Formula  Symmetry  Case  Theory  Remark  ⁹¹Zr isotropic hyperfine coupling constant [MHz]
HfZrO4  Pc  Si on Hf's site next to W on Hf's site, polar orthorhombic phase, Hf and Zr in alternate (001) planes, charge 0, spin 1, about C1 symmetry, nucleus: Zr with 7 O at 2.06 to 2.26 Å, 3.35 Å from the atom with the most spin  DD-PBE0 on HSE06 geometries  hardly checked against measurements for such a metal; the isotropic part is numerically unsure by about 3 MHz; the isotropic part lacks core polarization  -8.83
monoclinic ZrO2  P21/c  vanadium (V, which isn't a vacancy) on Zr's site, charge 0, spin 1/2, about C1 symmetry, nucleus: Zr with 7 O at 2.07 to 2.28 Å, 3.31 Å from the atom with the most spin  r²SCAN on HSE06 geometries  hardly checked against measurements for such a metal; the isotropic part is numerically unsure by about 3 MHz; the isotropic part lacks core polarization; in a test radical the isotropic part was over 25% off the all-electron value  -6.73